film of NiSb on ZnO(101̄0) by r²SCAN => interface energy 1.21 J/m²
film of MoSi₂ on InAs(110) by r²SCAN => interface energy 1.87 J/m²
RhIn on InGaP2(001) by r²SCAN => interface energy 0.67 J/m²
film of ErSi on Si(110), with interfacial Te by r²SCAN => interface energy 0.91 J/m²